[r2SCAN+rVV10] hexagonal WSe2(0001) grown on cubic GaSb(111)A: work of separation per unit area = 0.33 J/m², shortest distance across the interface = 3.42 Å, interface dipole barrier = -0.11 eV
[r2SCAN+rVV10] CsCl-type YbIn(111) grown on hcp Os(0001): work of separation per unit area = 3.04 J/m², shortest distance across the interface = 2.78 Å, Φ(YbIn) − Φ(Os) = -1.30 eV